{"compound": "reaction Hdmap* → dmap* + H* on Al-terminated NiAl(100)", "system": "Hdmap: 1-dimethylamino-2-propanol, dmap: 1-dimethylamino-2-propoxide", "method": "rev-vdW-DF2", "r(O···H) of the scissile bond in the transition structure [Å]": 1.21, "abs(ν_imag) at the TS, rigid slab [cm^-1]": 1228, "Bader charge on the adsorbate in the transition state (net) [e]": -0.83, "ZPE correction to the forward barrier [eV]": -0.17}
{"compound": "hydroxylated α-Al₂O₃(0001) with 15.3 bridging OH per nm²", "system": "reaction O-H* + BMe3 → O-BMe2* + CH4 (first ligand exchange), slab area 1.37 nm² per cell", "method": "transition-state theory on RPBE//r2SCAN+rVV10", "remark": "r2SCAN+rVV10 missed its lab check on barriers", "log10 of the gas-surface reaction rate per available site (s⁻¹) at a reactant partial pressure of 1 Torr and 100 °C": -30.6, "log10 of the gas-surface reaction rate per available site (s⁻¹) at a reactant partial pressure of 1 Torr and 200 °C": -24.4, "log10 of the gas-surface reaction rate per available site (s⁻¹) at a reactant partial pressure of 1 Torr and 300 °C": -20.3, "log10 of the gas-surface reaction rate per available site (s⁻¹) at a reactant partial pressure of 1 Torr and 400 °C": -17.4}
{"compound": "oxidation by aqueous ClO⁻ of the Si-Si bond at a (100)-like Si(OH)₂-Si edge site of the H-terminated Si10 cage model of silicon", "system": "one-step oxidation pathway at c_etchant = 1 M, model with 3 additional explicit H₂O", "method": "LC-ωPBE-D3(BJ)/SMD//B3LYP-D4", "remark": "this method missed its lab check", "ΔG of the reactant complex vs. separated reactants (25 °C) [kJ/mol]": 15.6, "Gibbs energy of the transition state relative to the separated reactants (2 Si-O bonds form, Si-Si breaks and O-Cl breaks, 25 °C) [kJ/mol]": 43.9, "Gibbs free energy of the product complex relative to the separated reactants at 25 °C [kJ/mol]": -472.7}
{"compound": "surface reaction MoP(PF₃)₂(ads) → MoP(PF₃)(ads) + PF₃(ads) on Mo/N-terminated β-Mo₂N(001)", "method": "rev-vdW-DF2", "remark": "this method missed its lab check; the barrier may be too low, as DFT didn't follow the whole path", "barrier height from the adsorbed reactant to the transition state [eV]": 1.19}
{"compound": "the reaction 11/3 Ni2Al3(s) + Ni(tmeda)Cl2(g) → 2/3 AlCl3(s) + 25/3 NiAl(s) + 2 AlN(s) + 2 C(s) + 4 CH4(g)", "system": "tmeda: tetramethylethylenediamine", "method": "optB88-vdW//rev-vdW-DF2", "remark": "this method missed its lab check, putting depositions too far uphill", "reaction energy (electronic) [eV]": -10.26, "ΔrG at 200 °C, pi = 1 bar for every gas [eV]": -12.66, "ΔrG at 300 °C, pi = 1 bar for every gas [eV]": -13.06, "ΔrG at 400 °C, pi = 1 bar for every gas [eV]": -13.47}
{"compound": "interface-adjacent O vacancy for o-Hf₀.₅Zr₀.₅O₂(100) on a-Al₂O₃", "system": "0.8 Å into the orthorhombic Hf0.5Zr0.5O2 from interface 1, total charge 0, reaction: the O vacancy + H2 → 2 H on its cations", "method": "hybrid DFT (HSE06)", "remark": "one path at one site in one model; the bonds that change differ from those named; the start was held apart, and is no minimum; a carrier stays in the bands, so the reacting atoms have another charge; not checked against measurements", "ΔE‡ (forward) [eV]": 0.44, "energy of the final state relative to the initial state [eV]": -0.22}
{"compound": "interstitially incorporated Hf in amorphous Ru₅₀Ti₅₀", "system": "seeded in the largest open-volume sites and relaxed, site-averaged", "method": "RPBE on r2SCAN geometries", "remark": "the same calculation in r2SCAN missed its lab check; a learned potential made the glass; single hops understate the barrier to diffusion", "minimum single-hop barrier [eV]": 1.18}
{"compound": "m-zirconia", "system": "nitrogen–scandium complex (N_O–Sc_Zr), charge -1, spin 1/2, on the O site with 4 Zr at a mean 2.21 Å, about C1 symmetry, nucleus: Sc with 6 O at 2.03 to 2.26 Å and 1 N at 2.56 Å, part of the defect, 2.56 Å from the atom with the most spin", "method": "PBEsol on HSE06 geometries", "remark": "this charge is never the stable one", "∫(ρ↑ − ρ↓) dV over the atom's Voronoi cell [electrons]": 0.023}
{"compound": "clean (100) surface of copper", "system": "C atom (in C2H6N; bonded to 3 H and N; one of 2 alike) of reacted Sn(NMe2)4 (split into C6H18N3Sn (on Cu) and C2H6N (on Cu)), 0.99 nm⁻² coverage", "method": "RPBE ΔSCF on r2SCAN+rVV10 geometries", "remark": "its lab check passed, but had no case like this; other products may be lower", "C 1s BE (vs. EF, one-point calibration to experiment) [eV]": 284.81}
{"compound": "Mo(CO)₆ adsorbed on the hydroxylated (010) surface of β-Ga₂O₃ bearing 5.8 terminal OH/nm² and 5.8 bridging OH/nm²", "system": "not dissociated, surface concentration 0.73E14 cm-2", "method": "HSE06-D3//r2SCAN+rVV10", "remark": "not checked against measurements", "adsorption energy E_ads (negative = exothermic) [eV]": -0.73}
{"compound": "amorphous gallium-zinc oxide (2:1 Ga:Zn)", "system": "Ga atom (neighbours O at 1.84, 1.90 and 1.94 Å; H at 1.56 Å; nearest metal Ga at 2.98 Å; 1.56 Å from the defect) at an O vacancy holding one H (charge +1; as H on metal; the missing O was bonded to 3 Ga; nearest metals Ga at 1.6 Å, Ga at 2.7 Å, Ga at 3.2 Å, Ga at 3.4 Å and Zn at 3.4 Å)", "method": "HSE06 ΔSCF on r2SCAN geometries", "remark": "not checked against measurements; a learned potential made the glass; without the cell's charged background, about 0.2 eV higher per unit of positive charge", "ΔEB(Ga 2p) with respect to the pristine-film Ga average [eV]": -0.10}
{"compound": "amorphous indium-gallium oxide (3:1 In:Ga)", "system": "O atom (bonded to 3 In and 1 Ga; 3.69 Å from the defect) at interstitial H (charge +1; as a hydroxyl; nearest metals Ga at 2.4 Å, In at 2.6 Å, In at 2.7 Å, In at 3.4 Å and In at 3.6 Å)", "method": "HSE06 on r2SCAN geometries", "remark": "such values missed their lab check; a learned potential made the glass", "¹⁷O C_Q [MHz]": -2.57}
{"compound": "the reactant complex of the gas-phase protolysis Ta(NH2)3Br2 + NH3 → Ta(NH2)4Br + HBr", "system": "singlet", "method": "PBE0-D3(BJ)//ωB97X-D3(BJ)", "remark": "not checked against measurements", "ΔH(298 K) relative to separated reactants [kJ/mol]": -84.6}
{"compound": "aqueous-phase reaction of H2O with Si(OH)₃-SiH₂F (Si cluster model) that breaks the Si-Si bond", "system": "neat H₂O, associative path, 3 added explicit H₂O", "method": "r2SCAN-D4/SMD//B3LYP-D4", "remark": "this method missed its lab check", "Gibbs free energy of the product complex relative to the separated reactants at 25 °C [kJ/mol]": -105.3}
{"compound": "β-Si₃N₄(0001) functionalized with NH₂ at 6.0/nm² and NH at 6.0/nm²", "system": "band of the antisymmetric Si-N stretch of NH bonded to two Si (2 modes per cell) at the reacting site before the step N-H* + HfBr4 → N-HfBr3* + HBr, supercell cross-section 1.5 nm²", "method": "rev-vdW-DF2", "remark": "not checked against measurements; less sure, as it couples to atoms that were held", "infrared intensity I⊥ (per cell, field perpendicular to the surface plane) [km/mol]": 5.2}
{"compound": "HfZrO₄ (HZO)", "space_group": "Pc, monoclinic", "system": "lanthanum–titanium complex (La_Hf–Ti_Hf), atomically ordered alloy, global-minimum geometry for each charge state q", "method": "hybrid DFT (HSE06)", "remark": "the pair may not be bound; the supercell may bias an open shell's anisotropy; not checked against measurements", "(-1/-2) charge transition level above the VBM at -1.5% hydrostatic volume change [eV]": 4.092, "(-1/-2) charge transition level above the VBM at +1.5% hydrostatic volume change [eV]": 3.976, "Fermi level above EV at which the stable charge state changes between -1 and -2, with -2% biaxial strain in the (001) plane [eV]": 4.095, "Fermi level above EV at which the stable charge state changes between -1 and -2, with +2% biaxial strain in the (001) plane [eV]": 4.016, "Fermi level above EV at which the stable charge state changes between -1 and -2, at -1% strain under uniaxial stress along [100] [eV]": 3.997, "Fermi level above EV at which the stable charge state changes between -1 and -2, at +1% strain under uniaxial stress along [100] [eV]": 4.051}
{"compound": "hydroxylated (101) face of α-cristobalite SiO₂ with 4.9 OH nm⁻² present as single silanols", "system": "band of the Zr-O stretch of OH bonded to Zr (mixed with the bend of OH bonded to Zr; 2 modes per cell) at the reacting site before the step Zr-O-H* + HfCl4 → Zr-O-HfCl3* + HCl (earlier: ZrCl4 binds at O-H and loses Cl as HCl, then H2O replaces the grafted group's Cl with OH, releasing HCl (three times)), supercell cross-section 1.6 nm²", "method": "DFT (PBEsol)", "remark": "not checked against measurements; less sure, as it couples to atoms that were held; rough, from few k-points", "IR intensity per cell summed over both in-plane directions [km/mol]": 320}
{"compound": "chlorotrimethylsilane on the bare NiO(100) surface", "system": "not dissociated, surface concentration 0.73E14 cm-2", "method": "HSE06-D3//r2SCAN+rVV10", "remark": "not checked against measurements; no Hubbard U", "adsorption energy E_ads (negative = exothermic) [eV]": -0.79}
{"compound": "the gas-phase dissociative ionization e⁻ + NbF4(NHtBu) → NbF4 + NHtBu⁺ (rearranged) + 2 e⁻", "method": "ωB97M-V//ωB97X-D3(BJ)", "remark": "not checked against measurements", "thermochemical threshold at 0 K [eV]": 8.18}
{"compound": "the aqueous conversion of [Cr(C6H6O7)(H2O)4]⁺ (octahedral, quartet, ligand bound by 1 alcohol O and 1 carboxyl O, protonated at carboxyl O ×2) to [Cr(C6H6O7)(H2O)3]⁺ (octahedral, quartet, ligand bound by 1 alcohol OH and 2 carboxyl O, protonated at carboxyl O and coordinated alcohol O)", "system": "balanced by liquid water; ligand, in any protonation state: citrate", "method": "ωB97M-V/SMD//B3LYP-D4 with 12 explicit outer waters and a learned potential's vibrations", "remark": "not checked against measurements; unsure by about 10 kJ/mol", "ΔG⦵ at 25 °C [kJ/mol]": 8.0}
{"compound": "gas-phase adduct of TiF₄ with CH₃CH₂OH preceding protonolysis to Ti(CH₃CH₂O)F₃ and HF", "system": "singlet spin state", "method": "PBE0-D3(BJ)//ωB97X-D3(BJ)", "remark": "not checked against measurements", "ΔH(298 K) relative to separated reactants [kJ/mol]": -56.4}
{"compound": "4H-silicon carbide", "system": "ruthenium at the silicon position (Ru_Si), 4H polytype, charge -1, spin 1/2, on the hexagonal site of Si, about Cs symmetry, nucleus: Si with 4 C at 1.87 to 1.90 Å, 3.09 Å from the atom with the most spin, mean of 2 alike", "method": "DD-PBE0 on HSE06 geometries", "remark": "the isotropic part lacks core polarization", "isotropic HFCC of ²⁹Si [MHz]": -10.2, "anisotropic part b of the silicon-29 hyperfine interaction (where A∥ = a + 2b) [MHz]": -0.71}
{"compound": "amorphous multicomponent oxide with In, Ga and Zn cations in a mole ratio of 2:1:1", "system": "O atom (bonded to 2 In and 1 Ga; to 3 In and 1 Ga without the defect; 3.12 Å from the defect) at interstitial H (charge -1; as a hydroxyl; nearest metals Ga at 2.2 Å, Zn at 2.3 Å, In at 2.4 Å, In at 3.0 Å and In at 3.0 Å)", "method": "LAK on r2SCAN geometries", "remark": "such values missed their lab check; a learned potential made the glass; it may ionize in a larger cell; metals trap two of the electrons, and in HSE06 such forms are almost never as stable as charge +1; the sign means little, as η is near 1", "¹⁷O C_Q [MHz]": -4.00}
{"compound": "V_Ge near the HfO₂/Ge(001) interface", "system": "1.8 Å into the germanium beneath its HfO₂-covered top (001) surface (interface 1), position bonded to 4 Ge", "method": "hybrid DFT (HSE06)", "remark": "one site in one model", "net spin magnetic moment in charge state +1 [μ_B]": 1, "d(Ge–Ge), shortest across the vacancy in the +1 charge state [Å]": 3.02, "largest Hirshfeld atomic magnetic moment, on Ge, in charge state +1 [μ_B]": 0.24}